Calculated properties

Calculations on LiY₆S₈ (lithium yttrium sulfide) (#225) with r²SCAN yield a formation energy of -2.29 eV/atom.